Calculated properties

crystal  space group  method  result
ZrNi2Ga2  P4/nmm  DFT (r2SCAN)  per-atom electron population of the occupied Zr(4d) states 2.9; DOS-weighted average of E − E$_{F}$ over occupied Zr 4d states -2.21 eV; per-atom electron population of the occupied Ni(3d) states 8.8; DOS-weighted average of E − E$_{F}$ over occupied Ni 3d states -2.09 eV; per-atom electron population of the occupied Ga(4s) states 1.2; DOS-weighted average of E − E$_{F}$ over occupied Ga 4s states -7.11 eV
YCoRh2C  P4/mmm  DFT (r2SCAN)  per-atom electron population of the occupied C(2p) states 3.3; DOS-weighted average of E − E$_{F}$ over occupied C 2p states -5.72 eV
SrCoOsO6  P312  hybrid DFT (HSE06)  calculated bandgap 1.67 eV
manganese niobate  C2/m, No. 12  r2SCAN+U  per-atom electron population of the occupied Mn(3d) states 5.1; Mn 3d-band center vs. VBM (occupied states) -2.37 eV; per-atom electron population of the occupied Nb(4d) states 2.6; Nb 4d-band center vs. VBM (occupied states) -4.66 eV; per-atom electron population of the occupied O(2p) states 4.9; O 2p-band center vs. VBM (occupied states) -3.43 eV